- D019 Rh₃Mo, monocrystalline with (112̄0) top facet, current flow in the plane of that facet and normal to [0001], zero surface specularity: r2SCAN + a Boltzmann size-effect model (remark: not checked against measurements; its bulk resistivity comes from a calculation that missed its lab check) resistivity at 295 K for a film thickness of 5 nm 30.9 μΩ·cm, resistivity at 295 K for a film thickness of 10 nm 25.6 μΩ·cm, resistivity at 295 K for a film thickness of 20 nm 22.6 μΩ·cm
- Heusler SnCuRh₂, monocrystalline with (110) top facet, current flow in the plane of that facet and normal to [11̄0], zero surface specularity: r2SCAN + a Boltzmann size-effect model (remark: not checked against measurements; its bulk resistivity comes from a calculation that missed its lab check) resistivity at 295 K for a film thickness of 5 nm 14.5 μΩ·cm, resistivity at 295 K for a film thickness of 10 nm 10.5 μΩ·cm, resistivity at 295 K for a film thickness of 20 nm 8.02 μΩ·cm
- Ni₂CaSi₂ [I4/mmm, #139], monocrystalline with (110) top facet, current flow in the plane of that facet and normal to [11̄1], zero surface specularity: r2SCAN + a Boltzmann size-effect model (remark: not checked against measurements; its bulk resistivity comes from a calculation that missed its lab check) resistivity at 295 K for a film thickness of 5 nm 20.4 μΩ·cm, resistivity at 295 K for a film thickness of 10 nm 16.8 μΩ·cm, resistivity at 295 K for a film thickness of 20 nm 14.9 μΩ·cm
- B2 ruthenium monosilicide, orientation-averaged, single crystal, diffuse surface scattering (p = 0): r2SCAN + a Boltzmann size-effect model (remark: not checked against measurements; its bulk resistivity comes from a calculation that missed its lab check) resistivity at 295 K for a film thickness of 5 nm 18.5 μΩ·cm, resistivity at 295 K for a film thickness of 10 nm 12.2 μΩ·cm, resistivity at 295 K for a film thickness of 20 nm 8.55 μΩ·cm, resistivity at 295 K for a film thickness of 50 nm 6.04 μΩ·cm
- CrB-type niobium monoboride [Cmcm, #63], (110) single crystal, transport along [001], fully diffuse surface scattering (p = 0): r2SCAN + a Boltzmann size-effect model (remark: not checked against measurements; its bulk resistivity comes from a calculation that missed its lab check) resistivity at 295 K for a film thickness of 5 nm 20.1 μΩ·cm, resistivity at 295 K for a film thickness of 10 nm 14.5 μΩ·cm, resistivity at 295 K for a film thickness of 20 nm 11.3 μΩ·cm
- bcc niobium, orientation-averaged, single crystal, diffuse surface scattering (p = 0): PBEsol + a Boltzmann size-effect model resistivity at 295 K for a film thickness of 5 nm 19.6 μΩ·cm, resistivity at 295 K for a film thickness of 10 nm 17.6 μΩ·cm, resistivity at 295 K for a film thickness of 20 nm 16.7 μΩ·cm, resistivity at 295 K for a film thickness of 50 nm 16.1 μΩ·cm
- SnAgLi₂ [F4̄3m, #216], monocrystalline with (111) top facet, current flow in the plane of that facet and normal to [101̄], zero surface specularity: r2SCAN + a Boltzmann size-effect model (remark: not checked against measurements; its bulk resistivity comes from a calculation that missed its lab check) resistivity at 295 K for a film thickness of 5 nm 21.6 μΩ·cm, resistivity at 295 K for a film thickness of 10 nm 15.3 μΩ·cm, resistivity at 295 K for a film thickness of 20 nm 12.0 μΩ·cm
- PtPb [P63/mmc], (11-20) top surface, current along [0001], single crystal with fully diffuse surfaces: r2SCAN + a Boltzmann size-effect model (remark: not checked against measurements; its bulk resistivity comes from a calculation that missed its lab check) resistivity at 295 K for a film thickness of 5 nm 51.1 μΩ·cm, resistivity at 295 K for a film thickness of 10 nm 39.1 μΩ·cm, resistivity at 295 K for a film thickness of 20 nm 32.8 μΩ·cm
- titanium tin carbide MAX phase, monocrystalline with (101̄0) top facet, current flow in the plane of that facet and normal to [1̄21̄0], zero surface specularity: r2SCAN + a Boltzmann size-effect model (remark: not checked against measurements; its bulk resistivity comes from a calculation that missed its lab check) resistivity at 295 K for a film thickness of 5 nm 40.3 μΩ·cm, resistivity at 295 K for a film thickness of 10 nm 34.9 μΩ·cm, resistivity at 295 K for a film thickness of 20 nm 31.4 μΩ·cm
- half-Heusler PdMgSb [F4̄3m, #216], orientation-averaged, single crystal, diffuse surface scattering (p = 0): RPBE + a Boltzmann size-effect model (remark: not checked against measurements; its bulk resistivity comes from a calculation that missed its lab check) resistivity at 295 K for a film thickness of 5 nm 23.6 μΩ·cm, resistivity at 295 K for a film thickness of 10 nm 18.0 μΩ·cm, resistivity at 295 K for a film thickness of 20 nm 15.0 μΩ·cm, resistivity at 295 K for a film thickness of 50 nm 13.3 μΩ·cm
- GaPdLi₂ [F4̄3m, #216], (111) single crystal, transport along [101̄], fully diffuse surface scattering (p = 0): r2SCAN + a Boltzmann size-effect model (remark: not checked against measurements; its bulk resistivity comes from a calculation that missed its lab check) resistivity at 295 K for a film thickness of 5 nm 16.5 μΩ·cm, resistivity at 295 K for a film thickness of 10 nm 12.5 μΩ·cm, resistivity at 295 K for a film thickness of 20 nm 10.5 μΩ·cm
- ZrSi2-type LuGe₂, orientation-averaged, single crystal, diffuse surface scattering (p = 0): RPBE + a Boltzmann size-effect model (remark: not checked against measurements; its bulk resistivity comes from a calculation that missed its lab check) resistivity at 295 K for a film thickness of 5 nm 40.8 μΩ·cm, resistivity at 295 K for a film thickness of 10 nm 33.4 μΩ·cm, resistivity at 295 K for a film thickness of 20 nm 29.6 μΩ·cm, resistivity at 295 K for a film thickness of 50 nm 27.5 μΩ·cm
- CrB-type yttrium monosilicide, monocrystalline with (110) top facet, current flow in the plane of that facet and normal to [001], zero surface specularity: r2SCAN + a Boltzmann size-effect model (remark: not checked against measurements; its bulk resistivity comes from a calculation that missed its lab check) resistivity at 295 K for a film thickness of 5 nm 69.3 μΩ·cm, resistivity at 295 K for a film thickness of 10 nm 56.3 μΩ·cm, resistivity at 295 K for a film thickness of 20 nm 49.6 μΩ·cm
- C40 vanadium disilicide [P6₂22, #180], monocrystalline with (101̄0) top facet, current flow in the plane of that facet and normal to [1̄21̄0], zero surface specularity: r2SCAN + a Boltzmann size-effect model (remark: not checked against measurements; its bulk resistivity comes from a calculation that missed its lab check) resistivity at 295 K for a film thickness of 5 nm 41.9 μΩ·cm, resistivity at 295 K for a film thickness of 10 nm 37.4 μΩ·cm, resistivity at 295 K for a film thickness of 20 nm 35.3 μΩ·cm
- 211 MAX phase AlTa₂C, orientation-averaged, single crystal, diffuse surface scattering (p = 0): r2SCAN + a Boltzmann size-effect model (remark: not checked against measurements; its bulk resistivity comes from a calculation that missed its lab check) resistivity at 295 K for a film thickness of 5 nm 47.8 μΩ·cm, resistivity at 295 K for a film thickness of 10 nm 36.0 μΩ·cm, resistivity at 295 K for a film thickness of 20 nm 29.6 μΩ·cm, resistivity at 295 K for a film thickness of 50 nm 25.8 μΩ·cm
- hexagonal close-packed rhenium, monocrystalline with (112̄0) top facet, current flow in the plane of that facet and normal to [0001], zero surface specularity: PBEsol + a Boltzmann size-effect model (remark: the lattice has imaginary phonons at 295 K in one or more functionals) resistivity at 295 K for a film thickness of 5 nm 20.7 μΩ·cm, resistivity at 295 K for a film thickness of 10 nm 17.3 μΩ·cm, resistivity at 295 K for a film thickness of 20 nm 15.6 μΩ·cm
- Mo₃B₂ [P4/mbm, #127], monocrystalline with (110) top facet, current flow in the plane of that facet and normal to [001], zero surface specularity: r2SCAN + a Boltzmann size-effect model (remark: not checked against measurements; its bulk resistivity comes from a calculation that missed its lab check) resistivity at 295 K for a film thickness of 5 nm 26.5 μΩ·cm, resistivity at 295 K for a film thickness of 10 nm 22.7 μΩ·cm, resistivity at 295 K for a film thickness of 20 nm 20.8 μΩ·cm
- Pd₂LuSi₂ [I4/mmm, #139], (100) single crystal, transport along [010], fully diffuse surface scattering (p = 0): r2SCAN + a Boltzmann size-effect model (remark: not checked against measurements; its bulk resistivity comes from a calculation that missed its lab check) resistivity at 295 K for a film thickness of 5 nm 36.6 μΩ·cm, resistivity at 295 K for a film thickness of 10 nm 29.2 μΩ·cm, resistivity at 295 K for a film thickness of 20 nm 25.5 μΩ·cm
- Rh2Si [Pnma], averaged over orientations, single crystal with fully diffuse surfaces: RPBE + a Boltzmann size-effect model (remark: not checked against measurements; its bulk resistivity comes from a calculation that missed its lab check) resistivity at 295 K for a film thickness of 5 nm 75.3 μΩ·cm, resistivity at 295 K for a film thickness of 10 nm 67.4 μΩ·cm, resistivity at 295 K for a film thickness of 20 nm 63.6 μΩ·cm, resistivity at 295 K for a film thickness of 50 nm 61.5 μΩ·cm
- Pd₂CaP₂ [I4/mmm, #139], monocrystalline with (001) top facet, current flow in the plane of that facet and normal to [100], zero surface specularity: r2SCAN + a Boltzmann size-effect model (remark: not checked against measurements; its bulk resistivity comes from a calculation that missed its lab check) resistivity at 295 K for a film thickness of 5 nm 51.7 μΩ·cm, resistivity at 295 K for a film thickness of 10 nm 42.5 μΩ·cm, resistivity at 295 K for a film thickness of 20 nm 36.8 μΩ·cm
- MgCuSn [F-43m], (110) top surface, current along [1-10], single crystal with fully diffuse surfaces: r2SCAN + a Boltzmann size-effect model (remark: not checked against measurements; its bulk resistivity comes from a calculation that missed its lab check) resistivity at 295 K for a film thickness of 5 nm 12.7 μΩ·cm, resistivity at 295 K for a film thickness of 10 nm 9.63 μΩ·cm, resistivity at 295 K for a film thickness of 20 nm 7.78 μΩ·cm
- ReTi [Pm3̄m, #221], (111) single crystal, transport along [101̄], fully diffuse surface scattering (p = 0): r2SCAN + a Boltzmann size-effect model (remark: not checked against measurements; its bulk resistivity comes from a calculation that missed its lab check) resistivity at 295 K for a film thickness of 5 nm 12.7 μΩ·cm, resistivity at 295 K for a film thickness of 10 nm 9.73 μΩ·cm, resistivity at 295 K for a film thickness of 20 nm 8.12 μΩ·cm
- NiAl₃ [Pnma, #62], orientation-averaged, single crystal, diffuse surface scattering (p = 0): PBEsol + a Boltzmann size-effect model (remark: not checked against measurements; its bulk resistivity comes from a calculation that missed its lab check) resistivity at 295 K for a film thickness of 5 nm 27.8 μΩ·cm, resistivity at 295 K for a film thickness of 10 nm 20.6 μΩ·cm, resistivity at 295 K for a film thickness of 20 nm 16.6 μΩ·cm, resistivity at 295 K for a film thickness of 50 nm 14.2 μΩ·cm
- Heusler InCu₂Lu, orientation-averaged, single crystal, diffuse surface scattering (p = 0): r2SCAN+SOC + a Boltzmann size-effect model (remark: not checked against measurements; its bulk resistivity comes from a calculation that missed its lab check) resistivity at 295 K for a film thickness of 5 nm 28.1 μΩ·cm, resistivity at 295 K for a film thickness of 10 nm 21.3 μΩ·cm, resistivity at 295 K for a film thickness of 20 nm 17.6 μΩ·cm, resistivity at 295 K for a film thickness of 50 nm 15.5 μΩ·cm